Sc2CoRuC4 (P-4m2) / RPA@r2SCAN / energy of mixing from ScRuC2 and ScCoC2 in the P4/nmm structure -13.52 meV/atom